DFT results

| Compound | Case | Method | Remark | Result |
|---|---|---|---|---|
| otherwise H-terminated Si(110) | band of the Si-H stretch of SiH bonded to Ge (one mode per cell) at the reacting site after the step SiH3* → SiH* + H2(g) (at two bonded surface atoms (Ge-SiH3 and Ge-H)), cell area 1.3 nm² | rev-vdW-DF2 | not checked against measurements; the product may have lower forms | infrared intensity (per cell, field normal to the surface) 6.7 km/mol |
| α-cristobalite SiO₂(101) surface with 4.9 single silanol groups per nm² | band of the antisymmetric Si-Cl stretch of Cl bonded to Si (mixed with the skeletal bend at Si bonded to three Cl and O; 2 modes per cell) at the reacting site after the step Hf-O-H* + SiCl4 → Hf-O-SiCl3* + HCl (earlier: HfCl4 binds at O-H and loses Cl as HCl, then H2O replaces the grafted group's Cl with OH, releasing HCl (three times)), cell area 1.6 nm² | PBEsol | not checked against measurements; a dipole slope is far from the other methods'; the product may have lower forms; rough, from few k-points | infrared intensity (per cell, summed over both in-plane directions) 340 km/mol |